With isotropic Eliashberg theory in PBEsol, we obtain for Li₅Pd₄ in P3̄m1, no. 164 a superconducting transition temperature from isotropic Eliashberg theory of 0.0 K. With isotropic Eliashberg theory in PBEsol, we obtain for La2Au2Cd in P4/mbm a superconducting transition temperature from isotropic Eliashberg theory of 0.8 K. Calculations on vulcanite copper monotelluride with isotropic Eliashberg theory in PBEsol yield a superconducting transition temperature from isotropic Eliashberg theory of 0.6 K. With isotropic Eliashberg theory in PBEsol, we obtain for CaCuH3 in Pm-3m a superconducting transition temperature from isotropic Eliashberg theory of 0.0 K. Calculations on CoRuAl₂ in Fm3̄m, no. 225 with isotropic Eliashberg theory in PBEsol yield a superconducting transition temperature from isotropic Eliashberg theory of 0.0 K. With isotropic Eliashberg theory in PBEsol, we obtain for MoTc2PH2 in P-6m2 a superconducting transition temperature from isotropic Eliashberg theory of 1.1 K. With isotropic Eliashberg theory in PBEsol, we obtain for Ta2GaC MAX phase in P63/mmc a superconducting transition temperature from isotropic Eliashberg theory of 0.3 K. Calculations on RuPdAl2 in Fm-3m with isotropic Eliashberg theory in PBEsol yield a superconducting transition temperature from isotropic Eliashberg theory of 0.0 K. With isotropic Eliashberg theory in PBEsol, we obtain for NbCd₃ in Pm3̄m, no. 221 a superconducting transition temperature from isotropic Eliashberg theory of 0.0 K. Calculations on Zr₆ReBi₂ in P6̄2m, no. 189 with isotropic Eliashberg theory in PBEsol yield a superconducting transition temperature from isotropic Eliashberg theory of 14.1 K. Calculations on Ag₂TlSb in P6̄m2, no. 187 with isotropic Eliashberg theory in PBEsol yield a superconducting transition temperature from isotropic Eliashberg theory of 0.8 K. With isotropic Eliashberg theory in PBEsol, we obtain for Sc2Tl2C in P-3m1 a superconducting transition temperature from isotropic Eliashberg theory of 0.0 K. Calculations on LaGa₄ in I4/mmm, no. 139 with isotropic Eliashberg theory in PBEsol yield a superconducting transition temperature from isotropic Eliashberg theory of 0.5 K. With isotropic Eliashberg theory in PBEsol, we obtain for Cr3Si-type Nb₃Si a superconducting transition temperature from isotropic Eliashberg theory of 22.5 K. In experiments on Nb3Si (Pm-3n), the superconducting temperature is 19 K (A15, highest reported, composition may deviate from 3:1). With isotropic Eliashberg theory in PBEsol, we obtain for Ti₂NH₂ in P3̄m1, no. 164 a superconducting transition temperature from isotropic Eliashberg theory of 0.6 K. With isotropic Eliashberg theory in PBEsol, we obtain for CsCl-type ScIr a superconducting transition temperature from isotropic Eliashberg theory of 0.0 K. Calculations on Mo₂CuBe₃ in R3̄m, no. 166 with isotropic Eliashberg theory in PBEsol yield a superconducting transition temperature from isotropic Eliashberg theory of 0.7 K. With isotropic Eliashberg theory in PBEsol, we obtain for titanium nitride in P6₃/mmc, no. 194 a superconducting transition temperature from isotropic Eliashberg theory of 4.1 K. Measurements on TiN (Fm-3m) find a superconducting temperature of 5.49 K. Calculations on ThIr₃P in I4mm, no. 107 with isotropic Eliashberg theory in PBEsol yield a superconducting transition temperature from isotropic Eliashberg theory of 0.6 K. Calculations on PaAu2In in Fm-3m with isotropic Eliashberg theory in PBEsol yield a superconducting transition temperature from isotropic Eliashberg theory of 0.0 K. Calculations on LiCu₂P₂ in I4/mmm, no. 139 with isotropic Eliashberg theory in PBEsol yield a superconducting transition temperature from isotropic Eliashberg theory of 0.0 K. With isotropic Eliashberg theory in PBEsol, we obtain for Zr₃Ge in Pm3̄n, no. 223 a superconducting transition temperature from isotropic Eliashberg theory of 11.3 K. In experiments on Zr3Ge (tP32 (Ti3P), P42/n), the superconducting temperature is 0.4 K. With isotropic Eliashberg theory in PBEsol, we obtain for ThBiPo in P4/nmm a superconducting transition temperature from isotropic Eliashberg theory of 0.0 K. With isotropic Eliashberg theory in PBEsol, we obtain for Zr₂Ge₂SbTe in P4mm, no. 99 a superconducting transition temperature from isotropic Eliashberg theory of 0.0 K. Calculations on CaRhH₃ in Pm3̄m, no. 221 with isotropic Eliashberg theory in PBEsol yield a superconducting transition temperature from isotropic Eliashberg theory of 0.0 K. Calculations on ScPd₃H in Pm3̄m, no. 221 with isotropic Eliashberg theory in PBEsol yield a superconducting transition temperature from isotropic Eliashberg theory of 0.0 K. Calculations on SrCaPd₂H₄ in P4/mmm, no. 123 with isotropic Eliashberg theory in PBEsol yield a superconducting transition temperature from isotropic Eliashberg theory of 0.1 K. With isotropic Eliashberg theory in r2SCAN, we obtain for Nb₆AlTe in Pm3̄, no. 200 a superconducting transition temperature from isotropic Eliashberg theory of 23.5 K. With isotropic Eliashberg theory in PBEsol, we obtain for TaMoN in P4/nmm, no. 129 a superconducting transition temperature from isotropic Eliashberg theory of 0.3 K. Calculations on LaPtSi in I4₁md, no. 109 with isotropic Eliashberg theory in PBEsol yield a superconducting transition temperature from isotropic Eliashberg theory of 5.6 K. In the lab, LaPtSi (I41md) shows a superconducting temperature of 3.48 K (tI12). With isotropic Eliashberg theory in PBEsol, we obtain for beta1-NiZn in P4/mmm, no. 123 a superconducting transition temperature from isotropic Eliashberg theory of 0.0 K. Calculations on Hf₂O in P3̄m1, no. 164 with isotropic Eliashberg theory in PBEsol yield a superconducting transition temperature from isotropic Eliashberg theory of 0.0 K.